DFT-r2SCAN predicts that a (10-1) slab of Nb<sub>3</sub>CuO<sub>8</sub> [P2<sub>1</sub>/c, monoclinic] (outermost layer 4 O, subsurface Nb) has a mean in-plane tensile surface stress of -0.7 N/m.
DFT-r2SCAN predicts that a random substitutional alloy of ZnO<sub>0.067</sub>S<sub>0.933</sub> [P6<sub>3</sub>mc, hexagonal] has an average volume per atom of 19.0 Å3/atom.
r2SCAN+rVV10 with HSE06 band edges gives the Ca<sub>Na</sub> defect in AuNa<sub>2</sub>Sb [Cmcm, orthorhombic] (in the growth that favours it most) (remark: further charges may be stable) a formation energy for E<sub>F</sub> in the middle of the band gap of 0.08 eV.
DFT-HSE06 gives the Se<sub>Ga</sub> defect in Ga<sub>2</sub>GeSe [I-42d, tetragonal] a (0/+1) CTL above the VBM of 0.24 eV, a (0/+1) CTL below the CBM of 0.96 eV, a (−1/0) CTL above the VBM of 0.56 eV and a (−1/0) CTL below the CBM of 0.64 eV.